{"compound": "O10P2SrV2", "space_group": "Fdd2, #43", "method": "r2SCAN+U", "calculated least direct gap [eV]": 1.65}
{"compound": "BaAgBi0.233P0.767", "space_group": "P63/mmc, #194", "system": "random solid solution", "method": "HSE06 hybrid DFT", "calculated least direct gap [eV]": 0.84}
{"compound": "Lu2WO6 (lutetium tungsten oxide)", "space_group": "P2/c, #13", "method": "r2SCAN meta-GGA", "calculated least direct gap [eV]": 3.55, "calculated band gap with spin-orbit coupling [eV]": 3.38}
{"compound": "tin monotelluride", "space_group": "Pnma, #62", "method": "r2SCAN+rVV10", "calculated least direct gap [eV]": 0.76, "calculated band gap with spin-orbit coupling [eV]": 0.20, "experimental value": "SnTe (NaCl type, Fm-3m): band gap = 0.18 eV (300 K); SnTe (rock-salt, Fm-3m): band gap = 0.3 eV (0 K, direct)"}
{"compound": "thortveitite-type scandium digermanate", "method": "r2SCAN meta-GGA", "calculated least direct gap [eV]": 5.17}
{"compound": "NbIrSe4 (niobium iridium selenide)", "space_group": "Pmn21, #31", "method": "r2SCAN+rVV10", "calculated least direct gap [eV]": 0.21, "calculated band gap with spin-orbit coupling [eV]": 0.13}
{"compound": "Gd3GaO6 (gadolinium gallium oxide)", "space_group": "Cmc21, #36", "method": "r2SCAN meta-GGA", "calculated least direct gap [eV]": 4.23}
{"compound": "Sr2Co2O5 (strontium cobalt oxide)", "space_group": "Cc, #9", "method": "r2SCAN meta-GGA", "calculated least direct gap [eV]": 0.63}